Q: What does WC give for a zirconium-for-hafnium substitution (site 1 of 2) in Hf2Si3C5 (P3m1) (1 out of 8) (remark: doubtful: it includes the strain energy of another functional's geometry)?
A: The ΔE_sub is 0.23 eV.

Q: What does PBEsol give for a gallium-for-silicon substitution (site 1 of 2) in HfSnSi2O8 (I-4m2) (1 out of 6)?
A: The ΔE_sub is 5.46 eV.

Task: estimate the PET-MAD-S 1.6+D3(BJ) (machine-learned potential) result for a lead-for-antimony substitution in marcasite-type RuSb2 (1 out of 16).
Answer: ΔE_sub 0.87 eV

Task: estimate the PET-OMat-S (machine-learned potential) result for a boron-for-silicon substitution in β-SiC (1 out of 16).
Answer: ΔE_sub 2.12 eV

Q: What does rev-vdW-DF2 give for Sb substituting for S (next to 3 Mo) in TiMoS2Te2 (P3m1) (1 in 8)?
A: The ΔE_sub is 1.85 eV.

Q: What does PBEsol give for a sulfur-for-arsenic substitution (site 2 of 2) in In6P3As2Sb (P3m1) (1 out of 6) (remark: doubtful)?
A: The ΔE_sub is -0.19 eV.

Q: What does r2SCAN give for a silicon-for-antimony substitution (next to 1 Al and 3 Ga) in GaAl2Sb3 (P3m1) (1 out of 12)?
A: The ΔE_sub is 1.16 eV.

Q: What does PBEsol give for a bismuth-for-tantalum substitution in TaWMoN3 (P3m1) (1 out of 4)?
A: The ΔE_sub is 6.33 eV.

Task: estimate the PBE result for an antimony-for-tin substitution (next to 4 Ge) in Sn2SiGe3 (P3m1) (1 out of 8).
Answer: ΔE_sub 0.41 eV

Q: What does PBEsol give for an arsenic-for-silicon substitution in A15 Cr3Si (1 out of 8)?
A: The ΔE_sub is 0.94 eV.

Task: estimate the PBE result for a tin-for-titanium substitution in cubic SrTiO3 (Pm-3m) (1 out of 8) (remark: doubtful).
Answer: ΔE_sub 5.01 eV

Q: What does PBE give for Ca substituting for Rb in RbBr (Immm) (under +3% of biaxial strain in the (110) plane, 1 in 16)?
A: The ΔE_sub is 1.26 eV.

Task: estimate the PBE+D2 result for a chlorine-for-sulfur substitution in molybdenite (MoS2) (P6_3/mmc) (+1.5% biaxial strain in the (0001) plane, 1/16 doping) (remark: doubtful: it includes the strain energy of another functional's geometry).
Answer: ΔE_sub 1.15 eV

Task: estimate the PBE result for a tin-for-phosphorus substitution in Li2GaPTe (P4/mmm) (1 out of 5) (remark: doubtful).
Answer: ΔE_sub 1.23 eV

Task: estimate the PET-OMat-S (machine-learned potential) result for a gallium-for-germanium substitution (4-fold site) in ordered Sn0.5Ge2Si0.5N4 (C2/m) (1 out of 8).
Answer: ΔE_sub 0.26 eV

Q: What does SevenNet-l3i5 (machine-learned potential) give for O substituting for S in TaInS2 (P3m1) (1 in 18)?
A: The ΔE_sub is -1.03 eV.

Task: estimate the LDA result for Sn substituting for In in Sc3InN4 (Cmmm) (1 in 4).
Answer: ΔE_sub 0.39 eV

Task: estimate the r2SCAN result for Ge substituting for B (site 2 of 3) in CrAlB3 (Cm) (1 in 18) (remark: doubtful: it includes the strain energy of another functional's geometry).
Answer: ΔE_sub 1.80 eV

Q: What does MS2 give for a tantalum-for-zirconium substitution in AlB2-type ZrB2 (1 out of 8) (remark: doubtful: it includes the strain energy of another functional's geometry)?
A: The ΔE_sub is 1.13 eV.

Task: estimate the r2SCAN result for a nitrogen-for-oxygen substitution (site 2 of 3) in MnAlO3 (P-1) (1 out of 18).
Answer: ΔE_sub 4.07 eV

Task: estimate the PET-OMAD-S (machine-learned potential) result for K substituting for Cs in tetragonal CsHF2 (I4/mcm) (1 in 8).
Answer: ΔE_sub 0.12 eV

Q: What does LAK give for a tellurium-for-selenium substitution in cubic CdSe (F-43m) (1 out of 16) (remark: doubtful: it includes the strain energy of another functional's geometry)?
A: The ΔE_sub is 0.56 eV.

Task: estimate the PBEsol+D3(BJ) result for a tellurium-for-arsenic substitution in ordered AlAs0.5Sb0.5 (P-4m2) (1 out of 8) (remark: doubtful: it includes the strain energy of another functional's geometry).
Answer: ΔE_sub 0.89 eV

Task: estimate the vdW-DF-C09 result for a silver-for-copper substitution (5-fold site) in SrCu2Sb2 (Cmme) (1 out of 12) (remark: doubtful: it includes the strain energy of another functional's geometry).
Answer: ΔE_sub 0.12 eV